Relaxed structures from a DFT study of As on Ga's site at the perfect screw dislocation in GaP (F-43m)

They can include metastable forms and reference structures, such as a clean host or a free molecule. Learned potentials proposed many of the starting structures, and made any amorphous part.

The defect in the dipole's cell (AsGa287P288), relaxed in r2SCAN:
576
Lattice="20.4179 -18.8984 1.9269 19.8643 18.8984 -1.9277 0 0 15.4207" pbc="T T T"
Ga 28.95 9.837 -0.939
P 13.272 8.979 -0.731
P 26.712 9.098 -0.729
Ga 13.297 6.62 -0.647
P 20.085 9.018 -0.607
Ga 15.485 9.783 -0.599
Ga 22.275 9.871 -0.558
Ga 24.46 13.038 -0.575
P 17.794 5.886 -0.482
P 24.485 5.942 -0.542
Ga 20.026 6.669 -0.475
P 15.528 12.144 -0.539
P 22.233 12.231 -0.489
Ga 17.743 12.972 -0.466
Ga 17.825 3.527 -0.342
P 17.726 15.328 -0.318
Ga 19.943 16.138 -0.284
Ga 39.155 0.388 0.024
P 19.872 18.493 -0.029
Ga 5.564 0.459 0.098
Ga 28.858 0.523 0.233
P 24.704 -3.515 0.377
Ga 13.578 -2.844 0.368
P 5.473 2.806 0.371
Ga 34.586 3.471 0.408
Ga 26.927 -2.699 0.466
P 32.366 2.631 0.565
Ga 7.698 3.554 0.609
Ga 11.352 -6.053 0.742
P 11.396 -3.735 0.661
P 7.697 5.925 0.712
P 29.22 -6.677 0.813
Ga 30.081 6.685 0.865
P 30.087 9.049 0.942
Ga 9.928 6.67 1.029
P 9.93 9.037 0.951
P 9.092 -6.701 1.072
Ga 31.439 -5.904 1.155
P 31.419 -3.509 1.248
Ga 27.832 3.672 1.242
P 27.828 6.003 1.167
Ga 12.169 9.782 1.167
Ga 25.601 9.884 1.239
P 12.226 2.666 1.294
P 14.415 5.831 1.326
P 25.595 12.251 1.309
Ga 16.636 6.62 1.42
Ga 23.37 6.725 1.394
P 16.483 8.956 1.357
P 23.372 9.089 1.366
As 18.871 9.821 1.424
Ga 14.402 12.932 1.375
P 4.559 -3.496 1.519
Ga 33.664 -2.808 1.524
Ga 6.771 -2.661 1.451
P 10.299 -0.558 1.504
P 25.629 2.797 1.519
Ga 14.439 3.475 1.471
P 21.146 5.915 1.469
P 18.883 12.322 1.481
Ga 21.125 13.022 1.466
P 18.95 2.741 1.622
Ga 21.166 3.552 1.606
P 21.074 15.373 1.617
P 33.523 -0.457 1.828
Ga 12.437 0.345 1.847
Ga 25.588 0.426 1.828
P 16.824 -0.435 1.95
P 23.408 -0.382 1.911
Ga 2.198 0.423 1.926
Ga 19.029 0.387 1.899
Ga 35.769 0.361 1.928
P 6.687 -0.323 2.005
P 19.224 -16.155 2.201
Ga 21.439 -15.336 2.217
P 21.336 -3.548 2.203
Ga 16.887 -2.791 2.19
Ga 23.55 -2.728 2.241
P 19.146 -6.716 2.35
P 14.674 -3.605 2.315
P 35.727 2.708 2.29
Ga 4.36 3.587 2.31
P 21.414 -12.976 2.35
Ga 16.936 -12.25 2.394
Ga 23.636 -12.172 2.424
P 16.931 -9.886 2.445
Ga 19.156 -9.078 2.397
Ga 14.685 -5.964 2.444
Ga 21.368 -5.906 2.355
P 14.709 -13.058 2.488
P 23.633 -9.809 2.452
P 25.864 -6.64 2.511
P 28.128 -3.484 2.526
Ga 10.197 -2.804 2.499
Ga 25.858 -9.002 2.582
P 8.822 2.885 2.623
Ga 31.219 3.495 2.625
Ga 12.461 -9.108 2.652
P 12.463 -6.752 2.667
Ga 28.104 -5.861 2.686
P 31.222 5.865 2.723
Ga 28.885 0.562 2.85
Ga 8.744 0.564 2.896
Ga 28.956 9.854 2.919
P 11.073 5.869 3.024
P 32.598 -6.759 3.078
Ga 7.968 -5.862 3.06
P 28.966 2.883 3.124
Ga 11.075 3.496 3.12
Ga 26.713 6.739 3.144
P 26.72 9.1 3.142
P 7.988 -3.486 3.22
Ga 30.337 -2.8 3.247
Ga 13.301 6.648 3.214
P 13.27 9.016 3.156
P 24.487 5.948 3.316
Ga 15.493 9.798 3.298
Ga 22.275 9.865 3.322
P 15.521 12.161 3.317
Ga 24.459 13.031 3.278
P 34.812 -3.606 3.431
Ga 24.505 3.587 3.436
P 17.787 5.877 3.371
Ga 20.021 6.663 3.397
P 22.234 12.224 3.369
Ga 17.735 12.992 3.425
Ga 3.42 -2.708 3.505
P 15.588 2.698 3.456
Ga 17.811 3.513 3.516
P 20.087 9.012 3.451
Ga 37.024 -2.789 3.555
P 22.291 2.774 3.552
P 17.711 15.346 3.558
Ga 19.933 16.147 3.577
P 26.827 -0.326 3.741
P 3.271 -0.366 3.836
P 20.15 -0.406 3.848
P 36.962 -0.432 3.795
Ga 15.631 0.354 3.82
Ga 22.342 0.42 3.82
Ga 39.168 0.388 3.847
P 19.846 18.501 3.84
P 13.384 -0.46 3.92
Ga 5.451 0.434 3.919
Ga 32.581 0.355 3.902
P 22.563 -16.121 4.121
P 18.01 -3.581 4.13
Ga 20.221 -2.761 4.103
Ga 18.087 -15.38 4.158
P 24.695 -3.501 4.228
Ga 13.526 -2.81 4.223
P 30.443 -0.552 4.245
P 5.487 2.803 4.228
P 18.065 -13.018 4.301
Ga 20.288 -12.207 4.286
P 20.281 -9.844 4.327
P 22.499 -6.674 4.306
Ga 18.031 -5.94 4.272
Ga 26.908 -2.665 4.295
Ga 34.594 3.496 4.28
P 24.757 -12.953 4.357
Ga 15.815 -9.109 4.389
Ga 22.506 -9.036 4.364
P 15.812 -6.749 4.356
Ga 24.726 -5.865 4.395
Ga 13.591 -12.268 4.46
Ga 26.981 -12.167 4.528
P 13.593 -9.911 4.53
P 26.979 -9.809 4.533
P 11.28 -3.509 4.498
P 32.379 2.68 4.452
Ga 7.689 3.674 4.505
Ga 11.303 -5.904 4.591
P 7.681 6.004 4.581
P 29.227 -6.701 4.672
Ga 30.076 6.671 4.714
Ga 29.213 -9.061 4.754
P 9.925 9.047 4.813
P 30.084 9.037 4.791
P 9.084 -6.675 4.934
Ga 9.933 6.684 4.885
Ga 31.488 -6.054 5.003
P 27.844 5.926 5.033
P 31.534 -3.735 5.084
Ga 27.842 3.555 5.137
Ga 12.157 9.79 5.064
Ga 25.6 9.89 5.101
P 12.225 2.631 5.18
P 14.431 5.84 5.178
P 16.654 9.015 5.219
P 23.381 9.085 5.234
P 25.582 12.248 5.17
Ga 14.402 12.93 5.246
Ga 6.79 -2.697 5.28
Ga 14.446 3.469 5.333
P 21.145 5.905 5.332
Ga 16.658 6.649 5.277
Ga 23.363 6.722 5.251
Ga 18.879 9.828 5.295
P 18.875 12.19 5.322
Ga 21.1 13.001 5.319
P 4.566 -3.509 5.368
Ga 33.716 -2.843 5.378
P 25.617 2.806 5.375
Ga 8.718 0.523 5.514
P 18.949 2.74 5.474
Ga 21.168 3.549 5.464
P 21.071 15.361 5.465
Ga 25.706 0.459 5.648
P 33.781 -0.487 5.701
P 16.82 -0.443 5.746
Ga 19.015 0.384 5.723
P 6.58 -0.371 5.793
P 23.489 -0.367 5.762
Ga 2.191 0.425 5.814
Ga 35.931 0.365 5.787
Ga 12.353 0.318 5.915
Ga 16.879 -2.796 6.031
P 19.224 -16.157 6.051
Ga 21.438 -15.342 6.067
P 14.668 -3.613 6.139
P 21.347 -3.539 6.065
Ga 23.563 -2.716 6.103
P 35.756 2.706 6.14
P 21.415 -12.982 6.204
P 19.152 -6.71 6.21
Ga 21.374 -5.9 6.213
Ga 4.357 3.587 6.151
Ga 16.941 -12.24 6.252
Ga 23.637 -12.175 6.279
P 16.936 -9.878 6.305
P 23.629 -9.815 6.306
Ga 19.16 -9.072 6.255
Ga 14.682 -5.972 6.284
P 14.716 -13.041 6.354
Ga 25.857 -9.024 6.432
P 25.853 -6.662 6.359
P 28.088 -3.515 6.35
P 8.821 2.763 6.412
Ga 12.456 -9.114 6.473
P 12.454 -6.754 6.463
Ga 28.083 -5.878 6.529
P 30.431 -0.571 6.549
Ga 31.182 3.502 6.507
Ga 10.199 -2.893 6.567
P 31.208 5.87 6.583
Ga 28.955 9.837 6.775
Ga 7.95 -5.873 6.928
Ga 30.336 -2.896 6.89
P 10.291 -0.569 6.909
Ga 11.039 3.499 6.95
P 11.064 5.866 6.873
P 32.591 -6.75 6.995
P 28.964 2.763 7.044
Ga 26.706 6.744 6.972
P 13.306 8.984 6.996
P 26.719 9.097 6.989
P 7.951 -3.51 7.107
Ga 13.304 6.625 7.065
Ga 15.531 9.786 7.137
Ga 24.454 13.035 7.138
P 17.796 5.889 7.228
P 24.486 5.942 7.17
Ga 20.019 6.695 7.244
P 20.011 9.057 7.212
Ga 22.237 9.865 7.165
P 15.532 12.147 7.172
P 22.226 12.228 7.224
P 34.806 -3.61 7.32
P 15.615 2.709 7.317
Ga 24.5 3.581 7.308
Ga 17.751 12.96 7.261
Ga 37.013 -2.78 7.434
Ga 3.423 -2.714 7.354
P 22.285 2.768 7.408
Ga 17.826 3.53 7.369
P 17.73 15.319 7.4
Ga 19.942 16.138 7.427
Ga 32.493 0.318 7.542
Ga 22.334 0.414 7.648
P 3.348 -0.365 7.694
P 20.124 -0.403 7.691
P 26.72 -0.373 7.663
P 36.957 -0.43 7.717
Ga 15.792 0.366 7.67
Ga 39.155 0.389 7.735
P 19.871 18.492 7.682
P 13.641 -0.485 7.757
Ga 5.565 0.46 7.808
Ga 28.858 0.523 7.942
P 22.557 -16.118 7.981
Ga 18.102 -15.37 8.014
P 17.994 -3.575 7.983
Ga 20.208 -2.758 7.954
Ga 20.294 -12.205 8.14
Ga 18.022 -5.936 8.126
P 24.704 -3.516 8.086
Ga 13.578 -2.842 8.079
P 5.474 2.807 8.081
Ga 34.587 3.471 8.119
P 18.073 -13.013 8.155
P 24.758 -12.951 8.216
P 20.284 -9.845 8.181
Ga 15.807 -9.103 8.245
Ga 22.507 -9.039 8.22
P 15.799 -6.74 8.212
P 22.5 -6.679 8.163
Ga 24.726 -5.875 8.249
Ga 26.927 -2.699 8.176
Ga 13.579 -12.253 8.319
P 32.366 2.63 8.276
Ga 7.699 3.556 8.319
Ga 26.978 -12.147 8.413
P 13.575 -9.885 8.385
P 26.977 -9.791 8.403
P 11.397 -3.733 8.373
P 7.699 5.927 8.422
P 29.219 -6.676 8.525
Ga 11.353 -6.052 8.453
Ga 29.217 -9.046 8.616
Ga 30.082 6.684 8.576
Ga 9.93 6.672 8.739
P 9.934 9.038 8.661
P 30.093 9.048 8.652
P 9.094 -6.7 8.783
Ga 31.438 -5.903 8.867
P 27.829 6.001 8.877
Ga 12.175 9.783 8.877
P 31.418 -3.508 8.96
P 12.238 2.68 9.006
Ga 27.833 3.671 8.952
P 14.437 5.858 9.037
Ga 25.595 9.884 8.95
P 25.593 12.251 9.02
Ga 16.663 6.657 9.133
Ga 23.366 6.727 9.104
P 16.655 9.019 9.082
P 23.363 9.089 9.077
Ga 18.881 9.824 9.132
Ga 14.403 12.932 9.085
P 4.556 -3.499 9.23
Ga 33.664 -2.808 9.236
Ga 6.769 -2.662 9.162
P 10.303 -0.552 9.214
P 25.631 2.795 9.229
Ga 14.453 3.495 9.181
P 21.143 5.917 9.179
P 18.87 12.185 9.182
Ga 21.091 12.995 9.176
P 18.95 2.741 9.332
Ga 21.165 3.555 9.316
P 21.059 15.353 9.327
P 33.523 -0.457 9.539
Ga 25.588 0.424 9.538
P 23.41 -0.387 9.621
Ga 2.198 0.422 9.637
Ga 12.441 0.355 9.557
Ga 19.03 0.387 9.609
Ga 35.768 0.365 9.641
P 16.824 -0.434 9.66
P 6.686 -0.324 9.715
P 19.224 -16.154 9.912
Ga 21.439 -15.336 9.928
P 21.336 -3.549 9.913
Ga 16.888 -2.791 9.901
P 14.675 -3.604 10.025
Ga 23.551 -2.732 9.952
P 35.727 2.711 10.002
Ga 4.36 3.586 10.02
P 21.414 -12.977 10.061
Ga 16.936 -12.25 10.104
Ga 23.636 -12.172 10.134
Ga 19.156 -9.078 10.108
P 19.147 -6.717 10.06
Ga 21.368 -5.907 10.065
P 14.709 -13.058 10.198
P 16.932 -9.886 10.155
P 23.63 -9.809 10.163
P 25.863 -6.64 10.221
Ga 14.686 -5.963 10.154
P 28.127 -3.483 10.236
Ga 10.199 -2.8 10.209
Ga 25.853 -9.002 10.293
P 8.824 2.885 10.333
Ga 31.219 3.494 10.335
Ga 12.465 -9.108 10.362
P 12.464 -6.752 10.377
Ga 28.102 -5.859 10.396
P 31.223 5.865 10.433
Ga 8.744 0.564 10.607
Ga 28.885 0.562 10.56
Ga 28.96 9.854 10.625
P 11.077 5.871 10.733
P 32.598 -6.757 10.788
Ga 7.967 -5.862 10.77
P 28.967 2.883 10.834
Ga 11.077 3.499 10.831
P 26.725 9.098 10.845
P 7.989 -3.485 10.93
Ga 13.305 6.651 10.923
Ga 26.713 6.737 10.853
P 13.293 9.018 10.854
Ga 30.336 -2.799 10.957
P 24.487 5.947 11.025
P 20.007 9.049 11.05
Ga 15.525 9.798 10.991
Ga 22.233 9.858 11.02
P 15.521 12.16 11.028
Ga 24.451 13.026 10.987
P 34.812 -3.606 11.141
Ga 24.506 3.586 11.145
P 17.789 5.877 11.083
Ga 20.013 6.687 11.098
P 22.225 12.219 11.076
Ga 17.743 12.967 11.114
Ga 3.408 -2.724 11.216
P 15.589 2.702 11.166
Ga 17.812 3.515 11.226
Ga 37.025 -2.79 11.266
P 22.293 2.769 11.257
P 17.715 15.328 11.258
Ga 19.93 16.143 11.287
P 3.265 -0.378 11.546
P 36.962 -0.432 11.506
P 26.827 -0.326 11.452
Ga 15.631 0.356 11.529
Ga 22.343 0.416 11.528
P 19.845 18.498 11.55
P 13.384 -0.459 11.63
P 20.15 -0.407 11.558
Ga 5.445 0.426 11.629
Ga 32.581 0.356 11.612
Ga 39.168 0.388 11.557
P 22.563 -16.123 11.832
P 18.01 -3.582 11.84
Ga 20.222 -2.762 11.813
Ga 18.087 -15.379 11.869
P 24.695 -3.501 11.939
Ga 13.527 -2.809 11.932
P 5.484 2.797 11.937
P 18.065 -13.018 12.011
Ga 20.288 -12.206 11.997
P 20.28 -9.844 12.038
P 22.499 -6.674 12.017
Ga 18.032 -5.941 11.982
Ga 26.907 -2.664 12.006
P 30.443 -0.552 11.954
Ga 34.593 3.499 11.991
P 24.757 -12.954 12.067
Ga 15.816 -9.109 12.1
Ga 22.505 -9.036 12.075
P 15.812 -6.749 12.066
Ga 24.725 -5.865 12.105
Ga 13.591 -12.268 12.17
Ga 26.981 -12.167 12.238
P 13.595 -9.91 12.241
P 26.976 -9.809 12.241
P 11.281 -3.509 12.208
P 32.379 2.681 12.163
Ga 7.687 3.671 12.214
Ga 11.303 -5.904 12.301
P 7.679 6.001 12.29
P 29.226 -6.7 12.381
Ga 30.076 6.671 12.424
Ga 29.209 -9.06 12.459
P 9.923 9.047 12.512
P 30.084 9.037 12.5
P 9.085 -6.675 12.643
Ga 9.931 6.683 12.592
Ga 31.487 -6.052 12.712
P 27.844 5.926 12.743
P 31.533 -3.734 12.793
Ga 27.842 3.555 12.847
Ga 12.153 9.79 12.754
Ga 25.597 9.888 12.794
P 12.224 2.63 12.89
P 14.43 5.839 12.888
P 16.65 9.014 12.932
P 23.378 9.084 12.921
P 25.581 12.247 12.876
Ga 6.787 -2.7 12.99
Ga 14.445 3.469 13.044
P 21.144 5.903 13.026
Ga 16.657 6.648 12.986
Ga 23.363 6.721 12.96
Ga 18.877 9.826 12.964
P 18.875 12.187 13.03
Ga 14.4 12.93 12.955
Ga 21.1 12.999 13.025
P 4.562 -3.514 13.078
Ga 33.715 -2.842 13.087
P 25.617 2.806 13.086
Ga 8.715 0.52 13.223
P 18.948 2.738 13.183
Ga 21.167 3.547 13.161
P 21.07 15.36 13.175
P 33.78 -0.486 13.411
Ga 19.015 0.383 13.433
Ga 25.706 0.459 13.359
P 6.577 -0.374 13.503
P 16.819 -0.443 13.455
P 23.489 -0.367 13.473
Ga 2.189 0.421 13.523
Ga 35.93 0.369 13.496
Ga 12.352 0.317 13.626
Ga 16.878 -2.796 13.74
P 19.224 -16.157 13.761
Ga 21.438 -15.342 13.777
P 14.667 -3.614 13.848
P 21.347 -3.539 13.776
Ga 23.563 -2.715 13.814
P 35.755 2.709 13.85
P 21.416 -12.982 13.914
P 19.152 -6.71 13.92
Ga 21.375 -5.9 13.924
Ga 4.356 3.585 13.86
Ga 16.941 -12.239 13.963
Ga 23.638 -12.175 13.989
P 16.936 -9.877 14.016
P 23.629 -9.815 14.017
Ga 19.16 -9.071 13.967
Ga 14.682 -5.972 13.994
P 14.716 -13.038 14.065
Ga 25.857 -9.024 14.142
P 25.853 -6.662 14.07
P 28.088 -3.515 14.061
P 8.816 2.759 14.122
Ga 12.456 -9.114 14.183
P 12.454 -6.754 14.173
Ga 28.083 -5.878 14.239
Ga 31.181 3.503 14.217
Ga 10.198 -2.895 14.277
P 30.43 -0.571 14.259
P 31.207 5.871 14.294
Ga 7.949 -5.874 14.637
Ga 30.336 -2.896 14.599
P 10.289 -0.571 14.619
P 11.058 5.861 14.582
P 32.59 -6.749 14.701
Ga 11.033 3.494 14.659
Ga 26.705 6.745 14.681
P 7.951 -3.512 14.816
P 28.963 2.764 14.755
P 34.806 -3.609 15.028
P 15.613 2.706 15.027
Ga 24.499 3.582 15.017
Ga 37.014 -2.783 15.133
Ga 3.422 -2.716 15.064
P 22.283 2.773 15.113
Ga 32.492 0.318 15.252
P 3.346 -0.366 15.405
P 20.123 -0.403 15.401
P 26.72 -0.372 15.374
P 36.957 -0.432 15.42
Ga 15.791 0.363 15.379
Ga 22.333 0.417 15.356
P 13.64 -0.488 15.467
P 22.557 -16.121 15.691
Ga 18.102 -15.369 15.724
P 17.994 -3.575 15.693
Ga 20.208 -2.757 15.664
Ga 20.294 -12.204 15.85
Ga 18.022 -5.935 15.837
P 18.073 -13.012 15.865
P 24.759 -12.952 15.926
P 20.285 -9.844 15.892
Ga 22.508 -9.038 15.93
P 15.799 -6.74 15.923
P 22.501 -6.678 15.873
Ga 13.578 -12.252 16.029
Ga 15.806 -9.103 15.956
Ga 24.726 -5.874 15.96
Ga 26.978 -12.148 16.123
P 13.574 -9.884 16.097
P 26.98 -9.792 16.112
Ga 29.221 -9.047 16.322
